First-principles data

Σ37 (743)[-111] symmetric tilt grain boundary in fcc Rh by r2SCAN => shortest Rh-Rh distance 2.48 Å